Calculated properties

initially clean Si(100)-p(2×2) buckled-dimer surface with Cl at a coverage of 10.2 × 10¹⁴ cm⁻², one impact of a neutral 35 eV Ar atom, incident along the normal, on a line that passes 1.55 Å from Cl 0.7 Å below the top and 1.81 Å from Cl 1.9 Å below the top, slab at 0 K by DFT-r2SCAN (remark: not checked against measurements; a longer run might end differently; one trajectory, not a mean) → E<sub>final</sub> − E<sub>initial</sub> (relaxed slab + outgoing species at rest vs. untouched slab + free projectile) 4.11 eV